DFT results

PET-OMat-S (machine-learned potential) run on cubic trimanganese silicide (space group Fm3̄m), point defect Mn_Si⁰, Mn-rich limit, 32-atom supercell finished: formation energy = 0.3 eV
PET-OMat-S (machine-learned potential) run on rhombohedral ZrSiC₂ (space group R3m), point defect C_Zr⁰, biaxial ε∥ = +3.6%, (0001) plane in the ordered lattice's basis, cell size 28 atoms, μi at pure-element values finished: formation energy = 3.4 eV
PBE run on triclinic In₂GaPAs₂ (space group P1), point defect V_Ga⁰ (next to 4 As), 24-atom cell, chemical potentials of the pure elements finished: formation energy = 3.2 eV
MS2 run on trigonal Ga₆P₅As (space group P3m1), point defect V_P⁰ (site 3 of 5), 36-atom cell, chemical potentials of the pure elements (remark: doubtful: it includes the strain energy of another functional's geometry) finished: formation energy = 3.5 eV
PBEsol run on Ba2PbTiO6 (space group P4mm), neutral Pb-on-Ba antisite, 40-atom cell, from the pure elements (remark: doubtful: it includes the strain energy of another functional's geometry) finished: formation energy = 4.1 eV
PET-MAD-S 1.6 (machine-learned potential) run on monoclinic ordered SrIn₀.₅Al₃.₅ (space group C2), point defect Hᵢ⁰, 30-atom cell, chemical potentials of the pure elements finished: formation energy = 0.5 eV
PBEsol run on GeSi3 (space group Cmcm), neutral Si-on-Ge antisite, 32-atom cell, Si-rich (remark: doubtful) finished: formation energy = 0.0 eV
r2SCAN+rVV10 run on rhombohedral Ga₄Al₃Sb₇ (space group R3m), point defect Sb_Ga⁰ (site 4 of 4), 42-atom cell, chemical potentials of the pure elements (remark: doubtful: it includes the strain energy of another functional's geometry) finished: formation energy = 2.0 eV